Calculated properties

* Ti2Rh5GaB2 (space group P4/mbm): r2SCAN meta-GGA volume 12.6 Å³ per atom